reduced-density amorphous InGaZnO₄ (ρ = 4.75 g cm⁻³), O atom (bonded to 2 In and 2 Zn at 1.96 to 2.32 Å), defect-free, quenched sample 4 | HSE06 on r2SCAN geometries (remark: such values missed their lab check; a learned potential made the glass) | quadrupole coupling C_Q of ¹⁷O -3.10 MHz